Relaxed structures from a DFT study of an O vacancy near the interface of HfO2/SiO2 on Si(001) (model 2)

They can include metastable forms and reference structures, such as a clean host or a free molecule. Learned potentials proposed many of the starting structures, and made any amorphous part.

A reaction's end (H6Hf33O130Si122), relaxed in r2SCAN:
291
Lattice="10.8885 0 0 0 10.8885 0 -0.2638 -0.329 39.0348" pbc="T T T"
O 7.951 7.941 0.189
O 2.668 2.534 0.344
O 2.745 8.019 0.254
Si 9.02 9.135 0.547
Si 7.35 1.585 0.64
Si 1.646 6.851 0.591
Si 1.576 1.38 0.721
Si 8.972 3.39 0.72
Si 6.839 6.836 0.675
Si 3.849 9.139 0.737
Si 3.748 3.673 0.783
Si 10.773 7.978 1.729
Si 5.46 2.479 1.849
Si 8.025 5.189 1.905
Si 10.771 2.477 1.952
Si 2.669 10.679 2.027
Si 8.089 10.709 2.038
Si 2.616 5.265 2.059
Si 5.368 7.981 2.082
Si 9.464 6.584 3.194
Si 4.091 1.152 3.304
Si 1.209 3.886 3.335
Si 6.695 3.864 3.322
Si 1.22 9.286 3.258
Si 9.52 1.092 3.388
Si 4.022 6.574 3.402
Si 6.702 9.379 3.4
Si 2.662 2.517 4.63
Si 8.115 7.941 4.626
Si 8.095 2.495 4.662
Si 5.362 5.192 4.729
Si 10.761 5.254 4.674
Si 2.602 7.953 4.662
Si 10.841 10.616 4.728
Si 5.345 10.699 4.759
Si 1.329 1.131 6.018
Si 9.43 3.866 6.039
Si 1.264 6.585 6.034
Si 6.752 6.58 6.02
Si 6.74 1.161 6.068
Si 3.987 3.847 6.068
Si 3.963 9.304 6.054
Si 9.448 9.269 6.058
Si 5.374 2.505 7.429
Si 10.829 2.488 7.362
Si 2.623 5.227 7.401
Si 8.078 5.218 7.41
Si 5.361 7.928 7.373
Si 10.808 7.918 7.423
Si 8.081 10.65 7.401
Si 2.636 10.669 7.429
Si 9.463 1.127 8.733
Si 4.018 1.128 8.774
Si 1.277 3.848 8.753
Si 6.732 3.869 8.798
Si 4.003 6.58 8.76
Si 9.441 6.558 8.778
Si 1.27 9.292 8.778
Si 6.716 9.276 8.756
Si 2.66 2.506 10.109
Si 8.132 2.489 10.12
Si 5.354 5.23 10.143
Si 10.784 5.176 10.123
Si 2.657 7.949 10.136
Si 8.081 7.922 10.132
Si 5.361 10.632 10.118
Si 10.761 10.626 10.118
Si 1.266 1.114 11.39
Si 6.772 1.085 11.428
Si 1.257 6.56 11.432
Si 4.024 3.848 11.506
Si 6.722 6.583 11.514
Si 4.016 9.307 11.531
Si 9.406 9.277 11.534
Si 9.468 3.828 11.552
Si -0.009 2.407 12.844
Si 5.453 2.433 12.781
Si 2.61 5.238 12.802
Si 10.796 7.882 12.836
Si 2.587 10.707 12.796
Si 8.041 5.182 12.884
Si 5.418 7.981 12.908
Si 8.026 10.641 12.908
Si 3.985 1.185 14.113
Si 3.998 6.593 14.146
Si 1.261 9.301 14.146
Si 9.473 1.072 14.208
Si 1.363 3.784 14.193
Si 9.402 6.553 14.232
Si 6.731 3.751 14.265
Si 6.668 9.369 14.423
Si 4.946 4.829 15.329
Si 3.335 3.072 15.384
Si 10.564 4.856 15.365
Si 2.841 8.173 15.441
Si 10.568 10.353 15.525
Si 8.376 2.609 15.594
Si 8.304 8.129 15.632
Si 4.911 10.552 15.643
O 9.447 3.801 15.916
O 9.474 9.218 16.043
O 3.881 9.317 16.028
H 0.292 0.053 16.747
O 0.468 5.318 16.689
O 2.087 7.454 16.69
H 5.221 5.146 16.76
O 5.114 0.546 17.028
O 8.049 1.9 17.033
O 3.573 2.699 16.986
O 7.72 7.518 17.071
Si 1.171 6.449 17.541
H 7.203 9.808 17.687
Si 4.633 1.865 17.882
O -0.012 7.303 18.223
Si 7.461 8.539 18.334
O 5.998 2.624 18.39
Si 7.513 1.964 18.569
O 2.095 5.614 18.589
O 3.594 7.634 19.132
O 7.259 0.495 19.192
O 3.702 1.576 19.201
O 6.209 8.173 19.346
O 8.773 8.492 19.326
O 8.65 2.64 19.526
O 4.356 10.05 19.483
Si 10.272 7.886 19.587
Si 2.988 6.263 19.747
Si 4.72 8.536 19.878
H 7.395 0.347 20.137
O 4.219 5.372 20.246
Si 3.687 0.39 20.259
O 0.483 8.802 20.287
O 10.648 3.958 20.627
O 9.931 6.628 20.614
Si 9.71 2.63 20.789
O 6.833 5.774 20.848
O 2.212 -0.063 20.866
O 10.705 1.282 20.887
O 1.957 6.605 20.979
Si 5.41 5.186 21.32
O 4.297 8.376 21.454
O 4.506 0.751 21.594
O 5.462 3.621 21.687
Hf 1.897 8.599 21.709
O 6.938 10.529 21.729
Si 0.987 0.649 21.823
Hf 8.259 6.752 21.768
Hf 0.29 5.385 21.906
O 8.836 2.59 22.168
O 9.107 8.723 22.21
Si 5.663 0.29 22.57
O 0.639 10.133 22.629
O 6.831 8.039 22.673
Si 7.716 9.433 22.669
O 1.635 1.695 22.829
O 5.088 5.826 22.836
O 9.206 5.536 22.916
O 0.553 7.474 23.009
O 0.022 3.847 23.135
O 2.085 5.117 23.203
O 6.116 1.564 23.472
O 2.906 8.29 23.512
Hf 5.389 3.589 23.636
Hf 4.914 7.795 23.63
O 5.409 10.053 23.733
Hf 9.133 3.436 23.94
O 8.189 10.185 24.022
Hf 1.647 3.248 24.12
Hf 10.355 8.995 24.051
O 3.694 2.787 24.319
O 7.193 4.051 24.273
Hf 1.961 6.678 24.515
O 8.954 7.852 25.008
Hf 6.724 0.45 25.242
O -0.096 2.496 25.224
O 3.824 6.651 25.188
O 8.284 1.944 25.28
O 6.161 7.569 25.305
O 0.652 5.351 25.399
O 0.114 10.378 25.409
O 0.653 7.952 25.65
O 5.201 4.405 25.854
O 9.098 4.568 25.926
O 2.077 3.445 26.137
Hf 9.959 6.432 26.135
O 5.845 1.991 26.16
Hf 9.828 0.921 26.289
Hf 3.916 2.729 26.434
Hf 7.173 3.656 26.393
Hf 7.468 8.614 26.504
O 5.745 10.081 26.464
O 8.245 10.534 26.524
Hf 5.165 6.321 26.758
Hf 0.251 3.799 27.032
O 3.3 0.935 27.186
Hf 1.233 9.524 27.165
O 3.103 8.775 27.289
O 6.844 5.283 27.529
O 8.935 7.6 27.517
O 9.745 2.414 27.686
O 0.057 0.122 27.89
O -0.166 5.637 27.885
O 6.211 7.81 27.879
O 3.809 6.156 28.231
Hf 4.525 10.111 28.15
O 7.255 2.844 28.297
O 3.86 3.425 28.34
O 1.134 2.758 28.515
O 0.753 8.13 28.508
O 6.468 10.109 29.107
Hf 2.83 1.76 29.151
Hf 2.724 7.656 29.239
O 2.368 10.291 29.181
Hf 9.926 7.182 29.311
O 4.65 0.881 29.355
Hf 10.48 1.44 29.443
Hf 7.168 4.531 29.523
O 8.612 0.765 29.6
Hf 6.622 1.308 29.551
O 4.41 8.614 29.676
O 8.869 5.495 29.754
Hf 6.361 8.117 29.943
Hf 4.103 4.7 30
O 5.891 6.025 29.992
O 8.504 8.423 30.115
O 5.672 3.2 30.259
O 1.416 1.289 30.513
O 2.686 5.996 30.496
O 2.906 3.205 30.826
O 10.486 10.461 30.782
O 10.46 2.895 31.037
O -0.165 6.493 31.015
O 1.86 8.252 31.049
Hf 1.62 10.223 31.172
Hf 8.509 10.325 31.231
O 7.849 3.848 31.369
O 7.039 1.136 31.489
Hf 9.692 4.766 31.576
O 6.737 9.258 31.681
Hf 1.356 2.744 32.027
O 3.375 10.457 32.032
O 4.932 4.724 32.138
Hf 1.561 6.563 32.24
Hf 6.159 2.883 32.316
O 0.806 4.62 32.478
O 5.43 7.408 32.529
O 1.104 0.74 32.901
O 4.751 1.607 32.928
Si 4.76 6.017 33.13
Si 6.176 8.741 33.122
O 8.855 10.349 33.207
Si 4.189 0.149 33.29
O 9.006 5.422 33.289
O 3.203 6.299 33.337
O 0.601 7.631 33.595
O 5.25 9.894 33.769
O 7.404 8.432 34.139
O 6.614 3.371 34.162
Si 1.647 0.926 34.415
O 1.566 2.625 34.371
O 3.136 0.359 34.548
O 5.622 5.8 34.47
Si 8.553 9.538 34.578
Si 9.244 5.177 34.856
O 10.176 3.832 35.003
Si 0.053 7.664 35.098
Si 6.411 4.581 35.19
O 9.918 8.918 35.215
Si 0.787 3.574 35.526
O 10.056 6.381 35.529
O 0.733 0.401 35.624
O 1.631 4.907 35.746
O 7.878 5.032 35.699
O 7.897 10.387 35.812
O 1.345 7.553 36.114
O 5.484 4.26 36.471
Si 1.93 6.166 36.744
O 0.72 2.662 36.859
O 3.547 6.167 36.937
Si 0.222 1.119 36.997
O 9.513 1.061 37.109
Si 8.343 -0.051 37.296
Si 4.68 5.161 37.541
O 7.111 0.636 38.119
O 1.141 5.857 38.144
O 8.982 9.606 38.165
O 0.861 0.429 38.304
H 9.082 3.45 38.37
O 5.755 6.022 38.388
O 3.936 4.071 38.45
H 4.22 9.4 38.564

A reaction's end (H6Hf33O130Si122), relaxed in r2SCAN:
291
Lattice="10.8885 0 0 0 10.8885 0 -0.2638 -0.329 39.0348" pbc="T T T"
O 7.965 7.958 0.188
O 2.68 2.546 0.347
O 2.754 8.034 0.259
Si 9.032 9.152 0.549
Si 7.364 1.606 0.639
Si 1.659 6.863 0.595
Si 1.588 1.395 0.726
Si 8.986 3.412 0.715
Si 6.85 6.854 0.666
Si 3.859 9.158 0.73
Si 3.752 3.689 0.796
Si 10.786 7.996 1.728
Si 5.473 2.499 1.848
Si 10.784 2.502 1.95
Si 8.039 5.211 1.899
Si 2.686 10.698 2.027
Si 8.103 10.731 2.036
Si 2.624 5.282 2.069
Si 5.382 8.003 2.074
Si 9.474 6.608 3.193
Si 4.105 1.174 3.304
Si 1.217 3.908 3.342
Si 6.71 3.887 3.315
Si 1.235 9.307 3.251
Si 9.534 1.116 3.38
Si 4.037 6.598 3.395
Si 6.713 9.402 3.394
Si 2.677 2.541 4.629
Si 8.127 7.971 4.623
Si 8.112 2.52 4.653
Si 5.38 5.219 4.72
Si 10.772 5.281 4.677
Si 2.619 7.976 4.652
Si -0.03 10.644 4.715
Si 5.361 10.722 4.757
Si 1.341 1.154 6.012
Si 9.441 3.889 6.036
Si 1.282 6.617 6.028
Si 6.763 6.608 6.013
Si 3.976 9.325 6.045
Si 9.468 9.306 6.047
Si 6.76 1.188 6.057
Si 4.005 3.878 6.06
Si -0.045 2.514 7.356
Si 5.399 2.538 7.413
Si 2.642 5.258 7.393
Si 8.091 5.251 7.398
Si 5.368 7.95 7.369
Si 10.831 7.96 7.41
Si 2.65 10.69 7.417
Si 8.106 10.687 7.394
Si 4.039 1.156 8.738
Si 9.476 1.169 8.741
Si 1.295 3.878 8.736
Si 9.466 6.595 8.748
Si 6.742 9.298 8.727
Si 6.747 3.909 8.79
Si 4.01 6.607 8.77
Si 1.288 9.327 8.783
Si 2.688 2.532 10.073
Si 8.163 2.565 10.125
Si 10.805 5.221 10.095
Si 5.364 5.251 10.149
Si 8.1 7.939 10.103
Si 5.396 10.669 10.067
Si 10.779 10.666 10.122
Si 2.657 7.972 10.152
Si 6.782 1.144 11.376
Si 1.286 1.182 11.373
Si 4.027 3.854 11.501
Si 1.247 6.569 11.459
Si 6.766 6.589 11.499
Si 4.066 9.345 11.478
Si 9.417 9.287 11.507
Si 9.5 3.93 11.566
Si 2.636 10.747 12.718
Si 0.063 2.543 12.829
Si 5.471 2.452 12.775
Si 2.612 5.224 12.814
Si 5.469 8.007 12.845
Si 8.056 10.71 12.816
Si 10.738 7.866 12.86
Si 8.067 5.246 12.961
Si 1.329 9.285 13.989
Si 3.986 1.211 14.097
Si 9.519 1.17 14.065
Si 4.069 6.577 14.053
Si 6.768 3.729 14.286
Si 1.379 3.856 14.334
Si 6.692 9.458 14.308
Si 9.336 6.646 14.422
Si 5.005 4.869 15.316
Si 2.846 8.102 15.293
Si 10.75 10.514 15.269
Si 3.447 3.086 15.437
Si 10.496 4.885 15.508
Si 4.888 10.477 15.529
Si 8.407 2.52 15.612
Si 8.325 8.533 15.728
O 3.876 9.234 15.88
O 9.644 9.478 15.904
O 9.433 3.736 16.005
H 0.597 0.299 16.39
O 2.087 7.341 16.506
H 5.281 5.244 16.733
O 0.245 5.405 16.898
O 5.087 0.28 17.004
O 8.103 1.629 16.966
O 3.956 2.661 16.971
O 7.645 8.629 17.236
Si 1.139 6.56 17.533
H -0.012 -0.117 17.851
Si 4.715 1.587 17.912
O 0.111 7.664 18.125
Si 7.672 1.168 18.492
O 10.248 10.523 18.541
O 6.155 1.834 18.65
O 2.089 5.746 18.567
Si 7.618 9.436 18.672
O 3.599 1.489 19.116
O 4.05 7.388 19.082
H 10.547 0.076 19.354
O 3.952 9.928 19.386
Si 10.389 8.103 19.549
O 6.31 8.842 19.513
O 8.647 1.89 19.593
O 8.786 8.601 19.573
Si 3.091 6.237 19.724
Si 4.749 8.61 19.873
Si 3.62 0.355 20.24
O 4.1 5.122 20.286
O 10.075 6.692 20.372
O 0.569 8.924 20.383
O 10.427 3.756 20.643
O 6.668 5.961 20.628
Si 9.636 2.337 20.836
O 10.74 1.085 20.939
O 2.077 6.714 20.913
O 2.253 -0.018 21.054
Si 5.41 5.168 21.246
Hf 8.225 6.975 21.331
O 4.671 0.698 21.399
O 4.267 8.446 21.434
O 5.672 3.639 21.672
Hf 0.108 5.342 21.798
Hf 1.992 8.583 21.756
O 7.07 10.604 21.845
Si 1 0.596 21.978
O 8.829 2.315 22.246
O 9.121 8.788 22.3
Si 5.697 0.296 22.544
O 9.09 5.731 22.487
O 6.81 8.032 22.554
O 5.07 5.798 22.773
Si 7.688 9.406 22.76
O 0.709 10.096 22.792
O 1.509 1.767 22.908
O 0.587 7.417 22.974
O 1.972 5.085 23.084
O 10.697 3.995 23.249
O 5.988 1.564 23.522
Hf 5.377 3.65 23.609
Hf 4.937 7.766 23.602
O 2.939 8.244 23.557
O 5.343 10.036 23.668
Hf 9.047 3.204 23.997
Hf 10.395 8.85 24.047
Hf 1.525 3.329 24.155
O 3.627 2.951 24.3
O 7.195 3.981 24.299
O 7.981 9.958 24.256
Hf 1.973 6.592 24.459
O 8.986 7.686 24.973
O 10.685 2.383 25.213
O 3.829 6.544 25.159
O 6.148 7.542 25.249
Hf 6.588 0.391 25.293
O 8.201 1.818 25.347
O 0.735 5.221 25.419
O 0.013 10.228 25.479
O 0.678 7.82 25.627
O 5.213 4.392 25.862
O 9.095 4.476 25.931
Hf 10.001 6.324 26.136
O 5.781 1.964 26.232
O 1.971 3.237 26.169
Hf 9.764 0.801 26.352
Hf 3.884 2.765 26.405
Hf 7.139 3.607 26.433
Hf 7.558 8.558 26.383
O 5.624 10.038 26.464
O 8.154 10.493 26.657
Hf 5.17 6.325 26.751
Hf 0.186 3.688 27.066
O 3.088 8.777 27.24
Hf 1.192 9.419 27.185
O 3.313 0.986 27.278
O 8.989 7.549 27.468
O 6.825 5.241 27.551
O 9.71 2.308 27.724
O 6.314 7.783 27.805
O 0.068 0.057 27.927
O 10.695 5.531 27.895
Hf 4.455 10.139 28.164
O 7.241 2.807 28.33
O 3.845 3.522 28.309
O 3.84 6.213 28.253
O 0.739 7.995 28.491
O 1.076 2.756 28.593
O 6.436 10.138 29.088
Hf 2.879 1.91 29.175
O 2.318 10.023 29.212
Hf 9.923 7.107 29.306
Hf 2.717 7.715 29.283
O 4.58 0.855 29.47
Hf 10.504 1.374 29.489
Hf 7.158 4.5 29.542
Hf 6.586 1.275 29.588
O 4.46 8.603 29.648
O 8.601 0.769 29.681
O 8.87 5.431 29.768
Hf 6.417 8.139 29.837
Hf 4.129 4.794 30.006
O 5.93 6.051 30.003
O 8.555 8.434 30.061
O 5.631 3.209 30.264
O 1.513 1.244 30.506
O 2.71 6.039 30.536
O 2.894 3.29 30.818
O 10.5 10.471 30.822
O -0.17 6.422 31.02
O 10.485 2.823 31.086
O 1.807 8.217 31.108
Hf 1.636 10.186 31.205
Hf 8.518 10.3 31.255
O 7.836 3.79 31.381
O 6.965 1.099 31.529
Hf 9.692 4.697 31.592
O 6.782 9.152 31.669
Hf 1.394 2.72 32.042
O 4.945 4.764 32.146
O 3.388 10.36 32.078
Hf 6.111 2.877 32.319
Hf 1.541 6.519 32.272
O 0.797 4.572 32.508
O 5.313 7.455 32.664
O 1.14 0.727 32.92
O 4.621 1.653 32.871
Si 6.175 8.747 33.131
Si 4.725 6.014 33.19
O 8.854 10.335 33.228
Si 4.193 0.157 33.284
O 9.002 5.366 33.3
O 3.153 6.21 33.404
O 0.561 7.591 33.609
O 5.355 10.002 33.742
O 6.56 3.314 34.181
O 7.394 8.421 34.162
Si 1.678 0.91 34.436
O 1.596 2.608 34.394
O 5.613 5.758 34.507
O 3.166 0.336 34.573
Si 8.542 9.523 34.596
Si 9.242 5.131 34.869
O 10.191 3.801 35.022
Si 0.026 7.634 35.114
Si 6.397 4.53 35.208
O 9.902 8.896 35.241
Si 0.806 3.556 35.538
O 10.029 6.351 35.548
O 0.756 0.384 35.641
O 7.875 4.959 35.704
O 1.635 4.895 35.762
O 7.895 10.389 35.824
O 1.326 7.538 36.122
O 5.484 4.231 36.508
Si 1.935 6.16 36.746
O 0.745 2.649 36.876
O 3.554 6.174 36.931
Si 0.238 1.11 37.004
O 9.527 1.066 37.108
Si 8.353 -0.04 37.297
Si 4.686 5.172 37.544
O 7.123 0.654 38.122
O 1.159 5.856 38.156
O 8.996 9.623 38.172
O 0.866 0.425 38.321
H 9.096 3.47 38.364
O 5.766 6.042 38.379
O 3.929 4.111 38.477
H 4.224 9.417 38.554

A reaction's end (H6Hf33O130Si122), relaxed in r2SCAN:
291
Lattice="10.8885 0 0 0 10.8885 0 -0.2638 -0.329 39.0348" pbc="T T T"
O 7.965 7.959 0.188
O 2.68 2.547 0.347
O 2.754 8.035 0.259
Si 9.033 9.152 0.549
Si 7.365 1.606 0.638
Si 1.659 6.864 0.594
Si 1.588 1.395 0.726
Si 8.986 3.413 0.715
Si 6.85 6.855 0.666
Si 3.86 9.158 0.73
Si 3.753 3.69 0.796
Si 10.786 7.997 1.728
Si 5.474 2.5 1.848
Si 10.784 2.503 1.95
Si 8.039 5.212 1.899
Si 2.686 10.698 2.027
Si 8.103 10.731 2.036
Si 2.625 5.283 2.07
Si 5.382 8.004 2.074
Si 9.474 6.608 3.194
Si 4.106 1.175 3.304
Si 1.217 3.909 3.342
Si 6.71 3.888 3.315
Si 1.235 9.307 3.251
Si 9.534 1.117 3.38
Si 4.038 6.598 3.395
Si 6.713 9.403 3.394
Si 2.677 2.541 4.629
Si 8.127 7.972 4.623
Si 8.113 2.521 4.653
Si 5.38 5.22 4.72
Si 10.772 5.282 4.677
Si 2.619 7.977 4.652
Si -0.029 10.645 4.715
Si 5.361 10.723 4.757
Si 1.342 1.155 6.012
Si 9.441 3.89 6.036
Si 1.282 6.617 6.028
Si 6.763 6.609 6.013
Si 3.976 9.325 6.045
Si 9.468 9.307 6.047
Si 6.76 1.189 6.057
Si 4.005 3.879 6.06
Si -0.044 2.514 7.356
Si 5.399 2.539 7.414
Si 2.642 5.259 7.393
Si 8.092 5.251 7.398
Si 5.368 7.951 7.369
Si 10.831 7.961 7.41
Si 2.651 10.691 7.417
Si 8.106 10.688 7.394
Si 4.039 1.157 8.738
Si 9.477 1.17 8.742
Si 1.295 3.879 8.737
Si 9.466 6.595 8.749
Si 6.742 9.299 8.727
Si 6.747 3.91 8.791
Si 4.01 6.607 8.77
Si 1.288 9.328 8.784
Si 2.688 2.533 10.074
Si 8.163 2.566 10.126
Si 10.805 5.222 10.096
Si 5.364 5.252 10.149
Si 8.1 7.939 10.103
Si 5.396 10.67 10.067
Si 10.779 10.666 10.123
Si 2.657 7.972 10.152
Si 6.782 1.145 11.376
Si 1.287 1.183 11.373
Si 4.028 3.855 11.502
Si 1.247 6.57 11.459
Si 6.765 6.589 11.5
Si 4.066 9.346 11.478
Si 9.417 9.288 11.507
Si 9.5 3.931 11.567
Si 2.636 10.748 12.718
Si 0.063 2.543 12.83
Si 5.471 2.452 12.775
Si 2.612 5.225 12.815
Si 5.469 8.008 12.845
Si 8.056 10.711 12.816
Si 10.738 7.867 12.86
Si 8.067 5.246 12.962
Si 1.329 9.286 13.99
Si 3.986 1.212 14.097
Si 9.52 1.171 14.065
Si 4.069 6.578 14.054
Si 6.768 3.729 14.286
Si 1.379 3.857 14.335
Si 6.692 9.459 14.309
Si 9.336 6.646 14.422
Si 5.005 4.869 15.317
Si 2.845 8.103 15.294
Si 10.749 10.515 15.27
Si 3.446 3.087 15.437
Si 10.496 4.885 15.509
Si 4.888 10.478 15.529
Si 8.407 2.519 15.613
Si 8.325 8.534 15.728
O 3.876 9.235 15.88
O 9.644 9.479 15.906
O 9.433 3.736 16.005
H 0.596 0.3 16.392
O 2.087 7.342 16.507
H 5.281 5.244 16.734
O 0.244 5.406 16.898
O 5.087 0.281 17.005
O 8.104 1.627 16.966
O 3.955 2.661 16.971
O 7.645 8.629 17.236
Si 1.138 6.561 17.534
H -0.017 -0.137 17.852
Si 4.715 1.588 17.912
O 0.11 7.666 18.126
Si 7.671 1.168 18.492
O 10.249 10.507 18.548
O 6.155 1.835 18.65
O 2.087 5.747 18.568
Si 7.617 9.436 18.673
O 3.599 1.49 19.117
O 4.049 7.389 19.082
H 10.55 0.072 19.354
O 3.951 9.928 19.385
Si 10.388 8.106 19.549
O 6.308 8.842 19.513
O 8.649 1.889 19.592
O 8.783 8.599 19.575
Si 3.091 6.237 19.724
Si 4.747 8.611 19.873
Si 3.62 0.355 20.24
O 4.1 5.122 20.285
O 10.076 6.693 20.372
O 0.569 8.923 20.386
O 10.427 3.755 20.643
O 6.668 5.961 20.627
Si 9.637 2.336 20.835
O 10.741 1.084 20.936
O 2.077 6.713 20.914
O 2.253 -0.018 21.054
Si 5.41 5.168 21.246
Hf 8.225 6.975 21.33
O 4.671 0.698 21.398
O 4.266 8.446 21.434
O 5.672 3.639 21.672
Hf 0.107 5.343 21.797
Hf 1.992 8.583 21.757
O 7.07 10.604 21.845
Si 1 0.596 21.978
O 8.83 2.314 22.246
O 9.122 8.788 22.3
Si 5.697 0.296 22.544
O 9.09 5.731 22.485
O 6.81 8.033 22.554
O 5.07 5.798 22.773
Si 7.688 9.406 22.76
O 0.709 10.096 22.793
O 1.508 1.768 22.907
O 0.587 7.417 22.975
O 1.972 5.085 23.085
O 10.697 3.996 23.249
O 5.988 1.564 23.522
Hf 5.377 3.65 23.608
Hf 4.938 7.766 23.602
O 2.939 8.244 23.558
O 5.343 10.036 23.668
Hf 9.048 3.204 23.997
Hf 10.394 8.85 24.047
Hf 1.525 3.329 24.154
O 3.627 2.95 24.3
O 7.196 3.981 24.298
O 7.981 9.959 24.255
Hf 1.973 6.592 24.459
O 8.985 7.687 24.973
O 10.685 2.383 25.213
O 3.829 6.544 25.159
O 6.148 7.541 25.249
Hf 6.588 0.391 25.292
O 8.201 1.818 25.346
O 0.734 5.221 25.419
O 0.013 10.228 25.479
O 0.677 7.82 25.628
O 5.213 4.392 25.862
O 9.095 4.476 25.931
Hf 10.001 6.324 26.136
O 5.781 1.963 26.232
O 1.971 3.237 26.169
Hf 9.764 0.801 26.352
Hf 3.884 2.765 26.405
Hf 7.139 3.606 26.433
Hf 7.557 8.558 26.383
O 5.624 10.038 26.463
O 8.154 10.493 26.656
Hf 5.17 6.324 26.751
Hf 0.187 3.688 27.065
O 3.088 8.777 27.24
Hf 1.192 9.419 27.185
O 3.312 0.986 27.277
O 8.989 7.549 27.468
O 6.825 5.241 27.551
O 9.71 2.309 27.723
O 6.314 7.783 27.805
O 0.068 0.057 27.927
O 10.695 5.531 27.895
Hf 4.455 10.139 28.164
O 7.241 2.807 28.33
O 3.845 3.521 28.309
O 3.84 6.213 28.253
O 0.739 7.995 28.491
O 1.076 2.756 28.593
O 6.436 10.137 29.088
Hf 2.879 1.909 29.175
O 2.318 10.023 29.212
Hf 9.922 7.107 29.306
Hf 2.717 7.715 29.283
O 4.58 0.855 29.469
Hf 10.504 1.374 29.488
Hf 7.158 4.499 29.542
Hf 6.586 1.275 29.588
O 4.46 8.602 29.648
O 8.601 0.769 29.681
O 8.87 5.431 29.768
Hf 6.417 8.139 29.837
Hf 4.129 4.793 30.006
O 5.93 6.051 30.003
O 8.555 8.434 30.061
O 5.631 3.209 30.263
O 1.513 1.244 30.506
O 2.71 6.039 30.536
O 2.894 3.289 30.817
O 10.5 10.471 30.822
O -0.17 6.422 31.019
O 10.485 2.823 31.086
O 1.807 8.217 31.107
Hf 1.635 10.186 31.205
Hf 8.518 10.3 31.255
O 7.836 3.79 31.381
O 6.964 1.099 31.528
Hf 9.692 4.697 31.591
O 6.782 9.152 31.669
Hf 1.394 2.72 32.041
O 4.945 4.764 32.146
O 3.388 10.36 32.077
Hf 6.112 2.878 32.319
Hf 1.541 6.519 32.272
O 0.797 4.572 32.508
O 5.312 7.455 32.664
O 1.14 0.727 32.92
O 4.621 1.653 32.87
Si 6.175 8.747 33.131
Si 4.725 6.014 33.189
O 8.854 10.335 33.228
Si 4.193 0.157 33.283
O 9.002 5.366 33.3
O 3.153 6.21 33.403
O 0.561 7.591 33.609
O 5.355 10.002 33.742
O 6.56 3.314 34.181
O 7.394 8.421 34.162
Si 1.679 0.91 34.436
O 1.596 2.608 34.394
O 5.613 5.758 34.507
O 3.166 0.336 34.572
Si 8.542 9.523 34.596
Si 9.242 5.132 34.869
O 10.192 3.801 35.022
Si 0.026 7.635 35.114
Si 6.397 4.53 35.208
O 9.902 8.896 35.241
Si 0.806 3.556 35.537
O 10.029 6.351 35.548
O 0.756 0.384 35.641
O 7.875 4.959 35.704
O 1.636 4.895 35.762
O 7.895 10.389 35.824
O 1.326 7.538 36.122
O 5.484 4.231 36.508
Si 1.935 6.16 36.746
O 0.745 2.649 36.876
O 3.554 6.175 36.931
Si 0.238 1.111 37.004
O 9.527 1.067 37.108
Si 8.353 -0.039 37.297
Si 4.686 5.173 37.544
O 7.124 0.654 38.122
O 1.159 5.857 38.156
O 8.997 9.624 38.172
O 0.866 0.426 38.321
H 9.097 3.471 38.364
O 5.766 6.043 38.379
O 3.929 4.112 38.477
H 4.224 9.417 38.554
